crystal & space group & system & theory & remark & quadrupole coupling eQVzz/h of ²³Na [MHz] & net spin on the atom (in its Voronoi cell) [electrons] \\
\hline
alpha-quartz SiO2 & P3221 & Hf at the Si position complexed with the Na interstitial, charge 0, spin 1/2, about C1 symmetry, nucleus: Na with 6 O at 2.12 to 2.47 Å, part of the defect, 3.2 Å from the atom with the most spin & DD-PBE0 on HSE06 geometries & this charge is never the stable one & -5.42 & 0.005 \\